With the study of doping limits (r2SCAN, against HSE06's band edges), we obtain for Mg3ZnS4 (P-43m) a p-type Fermi-level pinning energy above the valence-band maximum of 0.40 eV and an E$_{CBM}$ − E$_{pin}$ for n-type doping of 0.00 eV.
With the study of doping limits (r2SCAN+rVV10, against HSE06's band edges), we obtain for CdAs2 (I4122) a p-type Fermi-level pinning energy above the valence-band maximum of 0.09 eV and an E$_{CBM}$ − E$_{pin}$ for n-type doping of -0.43 eV.